MoS2 [P6_3/mmc], 2H polytype, in tension along [10-10], other stresses relaxed by r2SCAN+rVV10 => distance between the Mo-S neighbours that the load stretches most (at 12.5% tensile strain) 2.536 Å, distance between the Mo-S neighbours that the load stretches most (at 15% tensile strain) 2.569 Å, distance between the Mo-S neighbours that the load stretches most (at 17.5% tensile strain) 2.606 Å, distance between the Mo-S neighbours that the load stretches most (at 20% tensile strain) 2.647 Å, distance between the Mo-S neighbours that the load stretches most (at 22.5% tensile strain) 2.694 Å, distance between the Mo-S neighbours that the load stretches most (at 25% tensile strain) 2.747 Å